DFT results

Compound, Symmetry, Method, Result
Bi2Si3O9, P63/m, rev-vdW-DF2, theoretical band-gap energy 3.48 eV
InSbP2O8, C2/m, r²SCAN, median optical transition energy 9.610 eV